Simulation summary

* pristine (-111) facet of m-ZrO2, C atom (bonded to 3 H and N; C-N 1.45 Å) of intact adsorbed Ti(NMe2)4, coverage = 0.75/nm2: HSE06 ΔSCF on r2SCAN+rVV10 geometries (remark: not checked against measurements) ΔBE(C 1s) referenced to C with 3 H neighbors and one N neighbor in gaseous Ti(NMe2)4, 8-atom average -0.15 eV
* amorphous SiO2 surface at a coverage of 4.1 OH per nm², C atom (in C4H13N2Si; bonded to 3 H and N; one of 4 alike) of the adsorbed product of the step O-H* + SiH(NMe2)3 → O-SiH(NMe2)2* + HNMe2, coverage = 0.69/nm2: HSE06 ΔSCF on r2SCAN+rVV10 geometries (remark: not checked against measurements; one small patch, and a learned potential made the glass; the surface is metastable, as it has a lower form; the product may have lower forms) C 1s CLS (ref.: C bonded to 3 H and N in SiH(NMe2)3 gas) 0.17 eV
* GaN(10-10) (clean surface), C atom (in C8H13Pt; bonded to H and 2 C; one of 2 alike) of reacted Pt(MeCp)Me3 (split into C8H13Pt (on Ga and N) and CH3 (on Ga)), coverage = 1.01/nm2: PBEsol ΔSCF on r2SCAN+rVV10 geometries (remark: not checked against measurements; other products may be lower) core-level C 1s binding-energy shift (relative to C bonded to H, 2 C and Pt in gaseous Pt(MeCp)Me3, a mean over 4 such atoms) -0.42 eV
* TiN(100) (clean surface), C atom (in C4H12NSi; bonded to 2 H, N and C; one of 2 alike) of the adsorbed product of the step SiH2(NEt2)2 → SiH2(NEt2)* + NEt2*, coverage = 0.86/nm2: PBEsol ΔSCF on r2SCAN+rVV10 geometries (remark: not checked against measurements; the program warned about the relaxation's electronic state; the product may have lower forms; the hole is probably overscreened in this small cell) core-level C 1s binding-energy shift (relative to C bonded to 2 H, N and C in gaseous SiH2(NEt2)2, after adding the adsorbate-free surface's work function) -1.35 eV
* pristine (-111) facet of m-HfO2, C atom (in C2H6N; bonded to 3 H and N; one of 4 alike) of the adsorbed product of the step Hf(NMe2)3* → Hf(NMe2)2* + NMe2* (earlier: Hf(NMe2)4 dissociates at its bond to NMe2), coverage = 0.76/nm2: r2SCAN ΔSCF on r2SCAN+rVV10 geometries (remark: not checked against measurements; the product may have lower forms) C 1s binding-energy shift relative to gas-phase Hf(NMe2)4 (C bonded to 3 H and N), averaged over 8 atoms of this kind -0.75 eV, initial-state C 1s binding energy shift vs. C bonded to 3 H and N in gas-phase Hf(NMe2)4, mean of 8 such atoms 0.46 eV, ΔBE_final(C 1s) vs. gas-phase TDMAHf, C with 3 H and N neighbours, mean over 8 such atoms -1.21 eV
* cubic C (space group #227), N_C-Sn_C, charge -1, atom: C with 3 C at 1.48 to 1.54 Å and 1 Sn at 2.32 Å, 2.2 Å from the defect: HSE06 ΔSCF on r2SCAN geometries (remark: such values missed their lab check; one k-point can split like atoms by about 0.3 eV) binding-energy shift of the C 1s photoemission peak from its position in the defect-free material -3.86 eV
* (2×2)-O/Ru(0001) (0.25 ML, hcp hollow), C atom (bonded to 3 H and N; C-N 1.47 Å; one of 3 alike) of intact adsorbed SiH2(NMe2)2, coverage = 0.99/nm2: PBEsol ΔSCF on r2SCAN+rVV10 geometries (remark: not checked against measurements; at best metastable, as a reacted form is lower; a bond of the surface opens) core-level C 1s binding-energy shift (relative to C bonded to 3 H and N in gaseous SiH2(NMe2)2, after adding the adsorbate-free surface's work function) -1.18 eV
* bare β-Ga2O3(010), C atom (in C4H10Al; bonded to 3 H and C; 2.5 Å above the adsorbate-free surface's top heavy atom) of reacted AlEt3 (split into C4H10Al (on Ga and O) and C2H5 (on Ga)), coverage 0.73 per nm²: r2SCAN ΔSCF on r2SCAN+rVV10 geometries (remark: not checked against measurements; the surface is metastable, as it has a lower form; other products may be lower) ΔBE(C 1s) vs. C bonded to 3 H and C in AlEt3(g) -0.29 eV, C 1s initial-state shift with respect to C bound to 3 H and C in the gas-phase AlEt3 molecule 0.80 eV, final-state (screening) contribution to the C 1s binding-energy shift relative to C bonded to 3 H and C in gaseous AlEt3 -1.09 eV
* (100) surface of Si0.5Ge0.5 with each dimer capped by OH at silicon and H at germanium, the groups alternating sides along the row, C atom (in CO; bonded to O, and to Si and Ge of the surface) of reacted CO (inserted into a surface Ge-Si bond), coverage = 0.82/nm2: r2SCAN ΔSCF on r2SCAN+rVV10 geometries (remark: not checked against measurements; one random arrangement of the alloy; other products may be lower; less sure, as electrons probably drifted into a level that the hole pulls down) C 1s binding energy shift relative to C bonded to O in gas-phase CO -6.53 eV, final-state term of ΔBE(C 1s) vs. gas-phase CO (reference C bonded to O) -5.84 eV
* bare Ir(111) surface, C atom (in C4H10AlO; bonded to H, O and 2 C) of the adsorbed product of the step AlMe2(OiPr) → AlMe(OiPr)* + Me*, coverage = 0.98/nm2: PBEsol ΔSCF on r2SCAN+rVV10 geometries (remark: not checked against measurements; the product may have lower forms) core-level C 1s binding-energy shift (relative to C bonded to H, O and 2 C in gaseous AlMe2(OiPr), after adding the adsorbate-free surface's work function) -0.63 eV
* chlorine-passivated Si(100)-2×1 surface with a single Cl on every dimer atom, C atom (in CH3Zn; bonded to 3 H and Zn) of reacted ZnMe2 (split into CH3ClZn (with Cl from the slab, with no bond to the surface) and CH3 (on Si)), coverage = 0.85/nm2: r2SCAN ΔSCF on r2SCAN+rVV10 geometries (remark: not checked against measurements; other products may be lower) core-level C 1s binding-energy shift (relative to C bonded to 3 H and Zn in gaseous ZnMe2) -0.40 eV, initial-state part of the C 1s shift (relative to C bonded to 3 H and Zn in gaseous ZnMe2) 0.92 eV, final-state (screening) part of the C 1s shift (relative to C bonded to 3 H and Zn in gaseous ZnMe2) -1.32 eV
* hydroxylated wurtzite ZnO(0001), with 5.6 bridging OH per nm², C atom (in C2H6Al; bonded to 3 H and Al; C-Al 2.02 Å) of reacted AlMe3 (split into C2H6Al (on O) and CH3 (on Zn)), coverage 0.92 per nm²: r2SCAN ΔSCF on r2SCAN+rVV10 geometries (remark: not checked against measurements; the slab has an unscreened polarization field; other products may be lower) C 1s photoelectron binding-energy shift ΔEb, taking C bonded to 3 H and Al in gaseous (CH3)3Al as zero -2.79 eV, C 1s BE shift (initial-state only, vs. C bound to 3 H and Al in Me3Al gas) -1.23 eV, final-state (screening) contribution to the C 1s core-level shift relative to C bonded to 3 H and Al in gaseous AlMe3 -1.56 eV